Calculated properties

r2SCAN+rVV10 predicts that a bilayer of SnSSe (S-Sn-Se from the bottom) on SnSSe (Se-Sn-S from the bottom) with its upper layer shifted 7/12 of the cell's long diagonal from AcB BaC stacking (sites lettered from the bottom, anions in capitals, AcB CbA is at 1/3) (remark: not checked against measurements) has an energy relative to AcB CbA stacking of -0.78 meV per unit cell and an interlayer spacing between the facing atomic planes of 3.070 Å.